According to SevenNet-0 (machine-learned potential), NiCoPd (space group P3m1) has a VRH shear modulus G of 58.96 GPa, an E$_{VRH}$ of 161.2 GPa, an elastic stiffness coefficient c$_{11}$ of 308.7 GPa, an elastic stiffness coefficient c$_{12}$ of 162.6 GPa, an elastic stiffness coefficient c$_{13}$ of 128.9 GPa and an elastic stiffness coefficient c$_{33}$ of 363.9 GPa.

According to AM05, TaMoC$_2$ (space group P4/mmm) has a ΔE$_f$ of -0.3 eV per atom.

According to DFT-PBEsol, a 2D form of bismuth(III) telluride (Bi$_2$Te$_3$) (+1% uniaxial strain along a shortest lattice vector) has a mean NN distance of 3.079 Å, a thickness excluding van der Waals radii of 7.475 Å, a min. Te–1NN distance of 3.041 Å, a longest Te bond length in the first coordination shell of 3.232 Å and an in-plane lateral strain of -0.262 %.

At the DFT-r2SCAN level, MnSb$_2$FeO$_6$ (space group C2/c) shows a maximum local spin moment of 4.070 Bohr magnetons.